Q: What does GGA-PBEsol give for ZrTiO4 (space group P21/m)?
A: The hole mass (harmonic mean over directions) is 1.980 m_e.

Task: estimate the PBE+D3 result for γ-gallium selenide (space group No. 160) (ε$_{biax}$ = +2% in the (0001) plane) (remark: doubtful: the gap is so narrow that the bands may be inverted).
Answer: electron effective mass 0.07 electron masses
Experimentally, unstrained GaSe (phase not stated) has an electron mass of 0.5 m_e (in the basal plane).

Task: estimate the GGA-PBEsol result for HfTiNbN$_3$ (space group No. 107) (ε_[110] = +1%, uniaxial).
Answer: lattice constant a 3.111 Å, lattice constant c 13.15 Å, density 9.430 g/cm³, mean distance to the nearest neighbour 2.122 Å, shortest distance from N to its first shell of neighbours 2.089 Å and longest distance from N to its first shell of neighbours 2.326 Å

Q: What does LDA give for NiIrCl$_6$ (space group No. 5) ([100] axis strained by -4.5%, remaining dimensions unchanged)?
A: The magnetic moment is 0.13 μB per atom.

Task: estimate the r²SCAN result for IrMoO$_5$ (space group No. 38) (ε$_{biax}$ = +2.4% in the (001) plane).
Answer: longest distance from O to its first shell of neighbours 2.048 Å and strain normal to the (001) plane -0.959 %

Q: What does MACE-MPA-0 (machine-learned potential) give for B2 MnRh ((001)-plane biaxial strain: +2%, cell clamped out of plane)?
A: The energy relative to the unstrained cell is 14.04 meV/atom and the mean in-plane stress, positive in tension is 7.560 GPa.

Task: estimate the GGA-PBE result for ScTi$_2$V (space group No. 25).
Answer: density of states within about 0.2 eV of the Fermi level 1.267 states/eV per atom and mean Fermi velocity 1.967 10⁵ m/s

Task: estimate the LDA result for ordered Ga$_{0.25}$Al$_{0.75}$As (space group No. 38).
Answer: theoretical smallest direct gap 1.001 eV
Experimentally, Ga0.25Al0.75As (alloy, F-43m) has a smallest direct gap of 2.42 eV (300 K, Schottky barrier photoresponse).